Within PET-MAD (a learned potential), a Σ7(123) grain boundary in W with F in hole 1, in a 2-fold cell is found to have an E_seg per defect of -3.37 eV and a grain boundary excess volume of 0.442 Å.